Calculations on the bond-breaking step that turns adsorbed CH2CH into adsorbed C2H2 plus hydrogen adatom on Si/Ti-terminated Ti5Si3(0001) with harmonic transition-state theory on optB88-vdW//rev-vdW-DF2 (remark: the same calculation in rev-vdW-DF2 missed its lab check on barriers; the program warned about an electronic state; no saddle, as the path falls straight to the products) yield a log10 of the backward rate constant in s⁻¹ (300 °C, per site at unit coverages) of -3.7.

Calculations on Al(CH3CH(CH2)CH3)(CH3)* ⟶ Al(CH3)* + CH3CH(CH2)CH3* over the Al termination of D023-type ZrAl3(110) with harmonic transition-state theory on optB88-vdW//rev-vdW-DF2 (remark: the same calculation in rev-vdW-DF2 missed its lab check on barriers; no saddle, as the path falls straight to the products) yield a log10 of the backward rate constant in s⁻¹ (300 °C, per site at unit coverages) of 10.6.

With harmonic transition-state theory on rev-vdW-DF2, we obtain for the reaction MoO2(CH3)I* → MoO2I* + CH3* on Mo(111) (remark: this method missed its lab check on barriers; a pose with a barely broken bond is lower) a log10 of the backward rate constant in s⁻¹ (300 °C, per site at unit coverages) of 9.9.

With harmonic transition-state theory on optB88-vdW//rev-vdW-DF2, we obtain for SiBr2* dissociation into SiBr* + Br* on ScSi(010) (Sc/Si termination, c < a < b setting) (remark: the same calculation in rev-vdW-DF2 missed its lab check on barriers; an adsorbate has partly split; no saddle was found on the path) a log10 of the backward rate constant in s⁻¹ (300 °C, per site at unit coverages) of 1.5.

Calculations on the reaction MoH2Cp2* → MoH2(cyclo[CCHCHCHCH])(Cp)* + H* on Mo/Si-terminated tetragonal MoSi2(110) with harmonic transition-state theory on optB88-vdW//rev-vdW-DF2 (remark: the same calculation in rev-vdW-DF2 missed its lab check on barriers; an adsorbate's ring lies on the surface, and has nearly left its metal) yield a log10 of the backward rate constant in s⁻¹ (300 °C, per site at unit coverages) of 3.2.

With harmonic transition-state theory on optB88-vdW//rev-vdW-DF2, we obtain for the reaction Si2H6* + Cl* → SiH3SiH2* + HCl* on Ru/Si-terminated CsCl-type RuSi(110) precovered with 7.2 Cl per nm² (0.97 nm² cell) (remark: the same calculation in rev-vdW-DF2 missed its lab check on clean surfaces' barriers; an adsorbed state may be short-lived; the surface itself rearranges; an adsorbate has partly split; the barrier may be far too high, as the path may not begin at the reactant's lowest pose; the layer rearranges into a higher form than its reference, and a lower one may exist) a log10 of the backward rate constant in s⁻¹ (300 °C, per site at unit coverages) of 6.1.

Calculations on the reaction Ti(N(CH3)2)4* → Ti(N(CH3)2)3* + N(CH3)2* on Si-terminated C54-TiSi2(111) precovered with 8.8 Si per nm² (1.82 nm² cell) with harmonic transition-state theory on RPBE//rev-vdW-DF2 (remark: the surface itself rearranges; the barrier may be far too high, as the path may not begin at the reactant's lowest pose; the search may have missed a lower arrangement of the layer) yield a log10 of the backward rate constant in s⁻¹ (300 °C, per site at unit coverages) of 4.1.

Calculations on the elementary step O3* → O2* + O* on Cl-covered Rh(211) with 5.6 preadsorbed Cl atoms per nm² (1.07 nm² cell) with harmonic transition-state theory on r2SCAN+rVV10//rev-vdW-DF2 (remark: the same calculation in rev-vdW-DF2 missed its lab check on clean surfaces' barriers; an adsorbed state may be short-lived; no saddle, as the path falls straight to the products; the slab's lower magnetic state isn't used; may be too fast, as any rise to the separated fragments isn't counted; a reactant or product has no intact minimum) yield a log10 of the backward rate constant in s⁻¹ (300 °C, per site at unit coverages) of 1.2.

With harmonic transition-state theory on RPBE//rev-vdW-DF2, we obtain for O-precovered Ir(211) (9.1 × 10¹⁴ O cm⁻²): H2* → 2 H* (1.09 nm² cell) (remark: the layer rearranges into a lower form than its reference; the layer has a lower arrangement that the search missed; the search may have missed a lower arrangement of the layer; the saddle is mainly another motion than the bond's breaking) a log10 of the backward rate constant in s⁻¹ (300 °C, per site at unit coverages) of 7.8.

With harmonic transition-state theory on RPBE//rev-vdW-DF2, we obtain for the reaction H2* → 2 H* on Al-terminated RuAl(100) precovered with 3.7 N(CH3)2 per nm² (1.07 nm² cell) (remark: the layer has a lower arrangement that the search missed; counts from the reactant's rearranged layer) a log10 of the backward rate constant in s⁻¹ (300 °C, per site at unit coverages) of 1.8 and a log10 of the reaction probability per collision from the gas (300 °C, if the layer doesn't block it) of -11.8.

With harmonic transition-state theory on r2SCAN+rVV10//rev-vdW-DF2, we obtain for the reaction [CH3][N]1[SiH]2[N]([CH3])[C]12[CH3]* → cyclo[C(CH3)N(CH3)SiHN(CH3)]* on Ni/Si-terminated NiSi(010) (axes b < a < c) (remark: the same calculation in rev-vdW-DF2 missed its lab check on barriers; it probably has a faster way to split; an earlier saddle may be higher; further bonds break past the saddle) a log10 of the backward rate constant in s⁻¹ (300 °C) of 12.3 and a log10 of the reaction probability per collision from the gas (300 °C) of 0.0.

Calculations on the reaction Ru(C2H5)(Cp)* → Ru(Cp)* + C2H5* on Ru(10-11) with harmonic transition-state theory on RPBE//rev-vdW-DF2 (remark: the barrier may be too low, as DFT didn't follow the whole path; the barrier may be far too high, as the path may not begin at the reactant's lowest pose) yield a log10 of the backward rate constant in s⁻¹ (300 °C, per site at unit coverages) of -1.8.

With harmonic transition-state theory on RPBE//rev-vdW-DF2, we obtain for the reaction Zn(C2H5)Cl* → Zn(C2H5)* + Cl* on Ni(111) (remark: no saddle, as the path falls straight to the products; a reactant or product has no intact minimum) a log10 of the backward rate constant in s⁻¹ (300 °C, per site at unit coverages) of 8.1.

With harmonic transition-state theory on RPBE//rev-vdW-DF2, we obtain for the reaction PtF6* + Al* → PtF5* + AlF* on Pt(111) (remark: no saddle was found on the path) a log10 of the backward rate constant in s⁻¹ (300 °C, per site at unit coverages) of -14.1.

With harmonic transition-state theory on optB88-vdW//rev-vdW-DF2, we obtain for the reaction H2* + F* → HF* + H* on Al/Rh-terminated RhAl(110) precovered with 9.9 F per nm² (1.01 nm² cell) (remark: the same calculation in rev-vdW-DF2 missed its lab check on clean surfaces' barriers; the surface itself rearranges; the layer rearranges into a lower form than its reference; the layer has a lower arrangement that the search missed; the barrier may be too high, as the path starts above the reactants' lowest state; the search may have missed a lower arrangement of the layer; may include a further rebuilding of the surface; only an estimate, as no saddle converged) a log10 of the backward rate constant in s⁻¹ (300 °C, per site at unit coverages) of 7.1.

Calculations on the reaction MoF5* + SiI3* → MoF4* + SiFI3* on Si-terminated Mo5Si3(110) with harmonic transition-state theory on optB88-vdW//rev-vdW-DF2 (remark: the same calculation in rev-vdW-DF2 missed its lab check on barriers; a lower minimum than the products' lies just after the saddle) yield a log10 of the backward rate constant in s⁻¹ (300 °C, per site at unit coverages) of 12.6.

With harmonic transition-state theory on optB88-vdW//rev-vdW-DF2, we obtain for the reaction Si3H8* → SiH3SiHSiH3* + H* on Si-terminated Mo3Si(110) precovered with 3.0 CO per nm² (1.35 nm² cell) (remark: the same calculation in rev-vdW-DF2 missed its lab check on clean surfaces' barriers; an adsorbate has partly split) a log10 of the backward rate constant in s⁻¹ (300 °C, per site at unit coverages) of 7.4.

Calculations on the reaction Si(CH3)(CHCH2)* → SiCHCH2* + CH3* on Al/Cu-terminated θ-CuAl2(101) with harmonic transition-state theory on RPBE//rev-vdW-DF2 yield a log10 of the backward rate constant in s⁻¹ (300 °C, per site at unit coverages) of 3.4.

Calculations on the reaction SiH4* → SiH3* + H* on Co/Si-terminated CoSi(100) precovered with 3.2 Me-amd per nm² (1.56 nm² cell, Me-amd: N,N'-dimethylacetamidinate) with harmonic transition-state theory on rev-vdW-DF2 (remark: this method missed its lab check on clean surfaces' barriers; the layer rearranges into a lower form than its reference; the layer has a lower arrangement that the search missed) yield a log10 of the backward rate constant in s⁻¹ (300 °C, per site at unit coverages) of 8.0.

With harmonic transition-state theory on RPBE//rev-vdW-DF2, we obtain for the reaction Hf(NH2)Cp2Cl2* → Hf(NH2)Cp2Cl* + Cl* on Hf/N-terminated HfN(100) a log10 of the backward rate constant in s⁻¹ (300 °C, per site at unit coverages) of 2.2.

Calculations on the dissociation of Mo(NH2)(CO)3* into Mo(CO)3* and NH2* on Mo/N-terminated β-Mo2N(001) with harmonic transition-state theory on optB88-vdW//rev-vdW-DF2 (remark: the same calculation in rev-vdW-DF2 missed its lab check on barriers; a ligand is bound by another atom than usual) yield a log10 of the backward rate constant in s⁻¹ (300 °C, per site at unit coverages) of 9.9.

Calculations on the reaction Ni(tmeda)(CH3)Cl* + H* → Ni(tmeda)Cl* + CH4* on Al-terminated Ni2Al3(10-11) (tmeda: tetramethylethylenediamine) with harmonic transition-state theory on rev-vdW-DF2 (remark: this method missed its lab check on barriers; the barrier may be far too high, as the path may not begin at the reactant's lowest pose; only an estimate, as no saddle converged; further bonds break past the saddle) yield a log10 of the backward rate constant in s⁻¹ (300 °C, per site at unit coverages) of -13.8.

Calculations on the reaction SiHCl3* → SiHCl2* + Cl* on Si-terminated NiSi2(111) precovered with 15.6 Ni per nm² (1.15 nm² cell) with harmonic transition-state theory on r2SCAN+rVV10//rev-vdW-DF2 (remark: the same calculation in rev-vdW-DF2 missed its lab check on clean surfaces' barriers; may be too fast, as any rise to the separated fragments isn't counted; a reactant or product has no intact minimum) yield a log10 of the backward rate constant in s⁻¹ (300 °C, per site at unit coverages) of 5.1.

Calculations on the reaction Ta(NH3)Cp(CO)3* → Ta(NH3)Cp(CO)2* + CO* on N-terminated ε-TaN(10-11) with harmonic transition-state theory on r2SCAN+rVV10//rev-vdW-DF2 (remark: the same calculation in rev-vdW-DF2 missed its lab check on barriers; a bond is so stretched that an adsorbate may be little more than its pieces; a pose with a barely broken bond is lower; the barrier may be too low, as DFT didn't follow the whole path) yield a log10 of the backward rate constant in s⁻¹ (300 °C, per site at unit coverages) of -1.8.